1. La6IrPd2 (space group P21/c): r2SCAN lanthanum 5d occupation number per atom 2.1, mean energy of the filled lanthanum 5d states measured from the Fermi level -1.70 eV, lanthanum 4f occupation number per atom 0.1, mean energy of the filled lanthanum 4f states measured from the Fermi level -2.00 eV, iridium 5d occupation number per atom 7.9, mean energy of the filled iridium 5d states measured from the Fermi level -3.09 eV